Q: What does transition-state theory on rev-vdW-DF2//r2SCAN+rVV10 give for the reaction Hf(MeCp)2Me(OMe) → Hf(MeCp)2(OMe)* + Me* (Hf(MeCp)2Me(OMe) = methoxo(methyl)bis(methylcyclopentadienyl)hafnium) on clean a-HfO2 surface (in-plane cell area 1.19 nm², pressure of the gas 10 Pa) (remark: this method missed its lab check on sticking probabilities; crowded by its periodic images; no saddle was found; one patch of a glass that a learned potential made; the adsorbed molecule has a nearly broken bond; the product can fall back, so it assumes a further step that takes 1 s)?
A: The log10(net TOF / s⁻¹) at 150 °C, without competing reactions is 4.1, the log10(net TOF / s⁻¹) at 250 °C, without competing reactions is 4.0, the log10(net TOF / s⁻¹) at 350 °C, without competing reactions is 1.3 and the log10(net TOF / s⁻¹) at 450 °C, without competing reactions is -1.2.